1. initially bare Ge(100), with buckled dimers (p(2×2)), after adsorbing 7.8 Cl per nm², reaction 1/2 Cl2(g) → Cl(surface), 1.28 nm² cell: HSE06//r2SCAN+rVV10 (remark: r2SCAN+rVV10 missed its lab check on metals; a rebuilt layer, which a real surface needn't reach) mean reaction energy between zero coverage and this coverage -1.77 eV, mean energy change of the reaction on going from 6.2 nm⁻² to this coverage -0.63 eV
2. cubic aluminum monophosphide, Ba replacing Al: DD-RSH-CAM (remark: this method missed its lab check) (0/-1) defect level above the top of the valence band 1.44 eV, (0/-1) defect level below the bottom of the conduction band 1.05 eV
3. Ni5 cluster adsorbed on clean TaC(100), adsorption only, no surface reaction: r2SCAN+rVV10 (remark: this method missed its lab check) energy difference between heaped or upright and flat-lying structures (former minus latter) 0.11 eV
4. amorphous ternary oxide containing indium and gallium in a mole ratio of 3 to 1, H atom (of a hydroxyl; nearest O at 0.979 and 2.14 Å; its O has In at 2.19 Å (which has 6 O), In at 2.24 Å (6 O), In at 2.48 Å (6 O)) at interstitial H (charge +1; as a hydroxyl; nearest metals In at 2.5 Å, In at 2.7 Å, In at 2.9 Å, In at 3.0 Å and In at 3.1 Å): r²SCAN (remark: such values missed their lab check, which had only other elements; a learned potential made the glass) ²H quadrupole coupling C_Q (eQV_zz/h) 0.258 MHz, quadrupole asymmetry parameter η 0.04
5. otherwise uncovered (110) surface of InP, reaction AsH2* → AsH* + H* (decomposition of an adsorbed fragment; the group's H moves to a surface P atom that is three or more bonds from its site) at two bonded surface atoms (In-AsH2 and P-H), 1.47 nm² supercell: transition-state theory on RPBE//r2SCAN+rVV10 (remark: r2SCAN+rVV10 missed its lab check on barriers) log10(k/s⁻¹) at 400 °C 2.9, log10(k/s⁻¹) at 550 °C 4.6, log10(k/s⁻¹) at 700 °C 5.7
6. TiAl3 (I4/mmm), cleavage on the (101) plane, D022 structure, cut between atomic planes 0.87 Å apart, with Al outermost on both sides: PBEsol on rescaled r2SCAN geometries (remark: not checked against measurements; may be of another magnetic state) relaxed work of separation W_sep in the 1×1 surface cell (both surfaces combined) 4.11 J/m², sum of the unrelaxed surface energies of the two cleavage faces (γ_1 + γ_2) 4.26 J/m², critical stress σ_c for rigid cleavage, estimated at the r²SCAN peak-stress opening 23.9 GPa
7. bare NiSi (010) substrate (Pnma axes, b < a, c), F atom (in C4F5; bonded to C; F-C 1.40 Å) of reacted hexafluorobutadiene (split into C4F5 (on Ni and Si) and F (on Si)), 0.89 nm⁻² coverage: PBEsol ΔSCF on r2SCAN+rVV10 geometries (remark: not checked against measurements; the thin slab distorts; the surface is metastable, as it has a lower form; other products may be lower) ΔE_B(F 1s) + Φ(adsorbate-free surface), relative to gaseous C₄F₆ F bonded to C at 1.35 Å -3.90 eV
8. SiC (carborundum) (P6₃mc, No. 186), substitutional F on the C site at the Si core of the basal 90° Shockley partial dislocation, 4H polytype, Burgers vector 1/3⟨1-100⟩, line along ⟨11-20⟩, glide plane (0001), core structure: glide set, with the single-period reconstruction, one defect per 12.3 Å of line: r²SCAN (remark: not checked against measurements) charge transition level ε(+1/0) at the dislocation core, relative to the bulk VBM 1.72 eV, charge transition level ε(0/-1) at the dislocation core, relative to the bulk VBM 1.81 eV, (+3/+1) transition level above the bulk valence band maximum for the defect in bulk material 0.74 eV, (+1/0) transition level above the bulk valence band maximum for the defect in bulk material 2.42 eV, (0/-1) transition level above the bulk valence band maximum for the defect in bulk material 2.60 eV
9. wurtzite aluminium nitride (P6₃mc, No. 186), Pd replacing Al, charge +1, spin 1, about C3v symmetry, nucleus: Al with 4 N at 1.88 to 1.98 Å, 4.82 Å from the atom with the most spin: r2SCAN on HSE06 geometries (remark: the isotropic part lacks core polarization) isotropic ²⁷Al HFCC 0.08 MHz, ²⁷Al dipolar hyperfine coupling b (A_∥ = a_iso + 2b) 0.17 MHz
10. monoclinic ZrO2 (P21/c), vacancy on O's site, fourfold O site, charge +2, no free-carrier scattering, 1e20 defects/cm³, averaged over directions: HSE06 (partly with r2SCAN force constants) + T-matrix and Boltzmann transport (remark: the same calculation in r2SCAN missed its lab check on dopants that give free carriers; the defect's scattering is probably a little low; the host's anharmonic force constants fit less well than usual; a lower structure may have been missed; this charge state may not be the stable one) suppression of the phonon thermal conductivity at 300 K 17 %, increase in thermal resistivity at 300 K 20 m K/kW
11. amorphous phase of Y₂O₃, reaction Y-O + HBr → Y-Br + H-O of one molecule with one Y-O bond, at one representative 2.45 Å Y–O bond, attacked Y coordinated by 7 O, leaving O by 4 Y at 88°, 91° and 141° to that bond: rev-vdW-DF2 on r2SCAN+rVV10 geometries (remark: the same calculation in r2SCAN+rVV10 missed its lab check on reaction energies; a learned potential made the glass; other bonds change too; the search is unsure in glasses with a metal; the molecule falls apart with no barrier; the attacked bond doesn't fully break) reaction energy relative to the gas-phase molecule and the pristine glass (negative = exothermic) -0.52 eV
12. HN(CH₃)₂ on Al-terminated NiAl(100): r2SCAN+rVV10//rev-vdW-DF2 (remark: the same calculation in rev-vdW-DF2 missed its lab check) E_ad (negative = bound) -1.52 eV, formation energy E_f with respect to gaseous CH₄, NH₃ and H₂ 0.59 eV
13. AlH₂Cl + BH₃ → AlH₃ + BH₂Cl (gas-phase ligand exchange): PW6B95-D3(BJ)//ωB97X-D3(BJ) (remark: not checked against measurements) ΔH_r(T = 298 K) 61.7 kJ mol⁻¹
14. Cu(111)/bcc Ta(110) CSL heterointerface containing Sb, A = 0.78 nm² per solute, coincidence lattice of 14:10 surface meshes, azimuthal rotation 10.2°, Ta strained by 3.1% and -2.7%: r²SCAN (remark: not checked against measurements; an idealized interface, with no sites tried inside the Ta) segregation energy at the preferred site with respect to the substitutional position in bulk Cu (negative = exothermic) -0.64 eV
15. HfSSe/HfSe₂ heterobilayer (HfSSe on top, ordered Se-Hf-S from the bottom) under interlayer sliding from AbC AcB to AbC BaC stacking, stacking listed bottom to top, anions in uppercase, layers strained to a common in-plane lattice constant: HSE06-D3(BJ) on r2SCAN+rVV10 geometries (remark: not checked against measurements) change in the electrostatic potential step (top vacuum minus bottom vacuum) -110.0 mV, switchable P_2D (half the absolute change in vertical dipole per area) 0.487 pC/m
16. anatase titanium(IV) oxide (I4₁/amd, No. 141), H interstitial neighboring Al replacing Ti, charge +1, spin 1/2, about Cs symmetry, nucleus: O with 1 Al at 1.92 Å and 2 Ti at 1.92 to 1.97 Å, 2.63 Å from the atom with the most spin, mean of 2 alike: PBEsol on HSE06 geometries (remark: a lower, rearranged state exists) ¹⁷O isotropic hyperfine coupling constant -8.26 MHz, A_dip(¹⁷O) (A∥ = A_iso + 2A_dip) -11.3 MHz, eQV_zz/h at the ¹⁷O nucleus -1.41 MHz, atomic spin population (Voronoi partitioning) 0.072 electrons